First-principles data

formula	system	theory	remark	⁷¹Ga C_Q [MHz]
amorphous InGaZnO4	Ga atom (bonded to 4 O; 3.19 Å from the defect) at an O vacancy holding one H (charge +1; as H on metal; the missing O was bonded to 1 In, 1 Ga and 1 Zn; nearest metals Ga at 2.0 Å, In at 2.3 Å, Zn at 2.5 Å, Ga at 2.8 Å and Ga at 3.2 Å)	HSE06 on r2SCAN geometries	such values missed their lab check; a learned potential made the glass	-20.3